DFT results

Calculations on Mg4 Se3 Sn1 Te2 [Cm, no. 8] with GGA-PBEsol (remark: doubtful: the cell and its end members may not have kept one structure) yield an energy of mixing from Mg4SnTe5 and Mg4SnSe5 in the Imm2 structure of -4.914 meV/atom.